First-principles data

1. monoclinic IGZO (space group P2/m, no. 10), substitutional rhenium on the gallium site, Ga and Zn ordered in rows, charge +3, spin 1/2, about Cs symmetry: DD-PBE0 on HSE06 geometries total spin population on the Ga atoms 0.01 electrons, total spin population on the In atoms 0.01 electrons, total spin population on the O atoms 0.30 electrons, total spin population on the Re atoms 0.68 electrons, total spin population on the Zn atoms 0.00 electrons
2. α-gallium(III) nitride, nitrogen on the gallium site, charge -1, spin 1/2, about Cs symmetry: HSE06 hybrid DFT total spin population on the Ga atoms 0.08 electrons, total spin population on the N atoms 0.92 electrons